First-principles data

Formula  Space group  Functional  Result
K6Mn3Br14  P3, #143  HSE06  computed band gap Eg 0.82 eV
LuInO3  Ibca, #73  PBE0  average volume per atom 13.6 Å³/atom